[DD-PBE0 on HSE06 geometries] beta-Si3N4, O_i defect, charge +1, spin 1/2, about C1 symmetry, nucleus: N with 3 Si at 1.75 Å, 2.72 Å from the atom with the most spin: isotropic hyperfine parameter A_iso of ¹⁴N = 6.76 MHz, nitrogen-14 anisotropic hyperfine parameter (A∥ − a)/2 = 3.66 MHz, C_Q(¹⁴N) = -1.84 MHz, integrated spin magnetization in the atom's Voronoi volume = 0.062 electrons
[PBEsol on HSE06 geometries] wurtzite AlN, Al_N defect, charge 0, spin 1, about C3v symmetry, nucleus: N with 4 Al at 1.87 to 1.92 Å, 3.17 Å from the atom with the most spin, mean of 6 alike: isotropic hyperfine parameter A_iso of ¹⁴N = 8.03 MHz, nitrogen-14 anisotropic hyperfine parameter (A∥ − a)/2 = 1.56 MHz, integrated spin magnetization in the atom's Voronoi volume = 0.065 electrons
[DD-PBE0 on HSE06 geometries] hexagonal GaN, Na_Ga defect, charge 0, spin 1, about Cs symmetry, nucleus: N with 3 Ga at 1.94 to 1.96 Å and 1 Na at 2.25 Å, with the most spin, mean of 2 alike: isotropic hyperfine parameter A_iso of ¹⁴N = 11.7 MHz, nitrogen-14 anisotropic hyperfine parameter (A∥ − a)/2 = 17.3 MHz, C_Q(¹⁴N) = 3.71 MHz, integrated spin magnetization in the atom's Voronoi volume = 0.734 electrons
[HSE06] sinoite (Si2N2O), Fe_Si defect, charge -1, spin 5/2, about C1 symmetry, nucleus: N with 2 Si at 1.67 to 1.68 Å and 1 Fe at 1.89 Å, 1.89 Å from the atom with the most spin: isotropic hyperfine parameter A_iso of ¹⁴N = 4.25 MHz, nitrogen-14 anisotropic hyperfine parameter (A∥ − a)/2 = -0.82 MHz, integrated spin magnetization in the atom's Voronoi volume = 0.167 electrons, l = 0 projected spin population in the atom's PAW sphere = 0.008 electrons, PAW-sphere p spin population of the atom = 0.096 electrons